Computed values

formula  space group  case  functional  remark  result
ScAgSe2  P-3m1  (10-10) surface, 10.0 Å film  HSE06  -  ionisation energy 5.93 eV
(010)-oriented Pd$_5$Se surface  C2/m  10.8 Å film  HSE06  -  calculated energy band gap 0.00 eV
(10$\bar{1}$1)-oriented hexagonal diamond elemental silicon surface  P6$_3$/mmc  7.3 Å film, hydrogen-capped  PBEsol  -  surface energy referenced to the bulk and molecular H$_2$ 0.319 J/m²
MgO$_4$Ru  -  (001) film, about 10 Å thick (on the ordered crystal's own axes), with S for the outermost O  HSE06  -  maximum spin magnetic moment on a single atom 1.662 μB
Ta2Pd  P4/nmm  (100) surface, 8.2 Å film  r2SCAN  -  nearest-neighbor distance averaged over all atoms 2.681 Å; separation of the film's two opposite outermost atomic planes 6.541 Å; shortest interatomic contact 2.627 Å
Ca4Zn3Cu3Al2  Pm  -  LDA  doubtful: it includes the strain energy of another functional's geometry  E$_{form}$ -0.25 eV/atom
Nb$_2$NiS$_4$Se$_2$  C2/m  sheet, 1 layer  HSE03  -  near-Fermi-level density of states (DOS, window half-width ≈ 0.2 eV) 0.149 states/eV per atom
AsMnO$_6$Sr$_2$  I4/m  -  EV93  -  maximum spin magnetic moment on a single atom 3.553 μB